PET-OMat-S (machine-learned potential) run on In4P3Sb (space group Pmm2), neutral In-on-Sb antisite, 32-atom cell, from the pure elements finished: defect formation energy = 1.22 eV
HSEsol run on ordered In0.25Ga0.75Se0.75S0.25, atomically thin sheet finished: electron affinity = 3.85 eV
LDA run on NiPdFe (space group #107), (100) surface plane, 6.5 Å slab (remark: doubtful: it includes the strain energy of another functional's geometry) finished: surface energy = 2.56 J/m2
vdW-DF2 run on CuLi2AsS4 (space group #121), O atom occupying a S lattice site, substituted fraction x = 1/20 (remark: doubtful: it includes the strain energy of another functional's geometry) finished: substitution energy = -1.85 eV
r²SCAN run on Cu3Ni2Pt (space group #156), (11-20) surface plane, 5.2 Å slab finished: net moment = 0.28 μB/atom
SOGGA run on Heusler Co2MnGe (remark: doubtful: the average over energy may be far from the value at the Fermi level itself, and can even change the other way) finished: spin polarisation near the Fermi level = 65.78 %
PET-OMat-S (machine-learned potential) run on IrSiTe (space group #14) finished: shear modulus (Hill average) = 79.49 GPa, Young's modulus (Hill average) = 198.4 GPa, Poisson's ratio (Hill average) = 0.248, longitudinal speed of sound in a polycrystal = 4.932 km/s, transverse speed of sound in a polycrystal = 2.855 km/s, elastic Debye temperature = 349.0 K
r²SCAN run on BaRh2GeP, (100) film, about 8 Å thick, with Ru for the outermost Rh finished: computed band gap = 0.00 eV